## IrPt2Al4 (space group C2/m)
GGA-PBEsol results
volume per atom: 15.4 Å3/atom

## Ag7Al (space group Fmmm)
GGA-PBEsol results
D(E) averaged from about 0.2 eV below to about 0.2 eV above E_F: 0.283 states/eV per atom
VRH shear modulus G: 30.41 GPa
polycrystalline Young's modulus (Hill): 84.11 GPa
Poisson's ratio (Voigt–Reuss–Hill average): 0.383
longitudinal acoustic velocity (polycrystalline average): 4.029 km/s
isotropic aggregate V_S: 1.756 km/s

## Nb2VPd12 (space group I4/m)
r2SCAN meta-GGA results
volume per atom: 15.0 Å3/atom

## Ga4Al2As3Sb3 (space group P3m1), (0001) plane strained biaxially by +1.5%
HSE06 hybrid DFT results
calculated E_g (direct): 0.263 eV

## HfMn2Hg3 (space group P4/mmm)
r2SCAN meta-GGA results
D(E) averaged from about 0.4 eV below to about 0.4 eV above E_F: 0.579 states/eV per atom
maximum zone-centre vibrational frequency of the computational cell: 173.5 1/cm
largest atomic spin magnetic moment: 4.324 μ_B

## NiPd2Fe (space group P4/mmm), (001) plane strained biaxially by -1%
MVS results
D(E) averaged from about 0.2 eV below to about 0.2 eV above E_F: 0.590 states/eV per atom
spin polarization ratio near the Fermi energy: -58.44 %
largest atomic spin magnetic moment: 3.394 μ_B

## V4AlSn (space group I422)
HSE06 hybrid DFT results
calculated E_gap: 0.00 eV

## BaCu2Bi4 (space group Cmmm), on the lattice of BaAu2Bi4
r²SCAN+D3(BJ) results
mean NN distance: 2.887 Å
average Cu-site bond length (5 nearest neighbors): 2.811 Å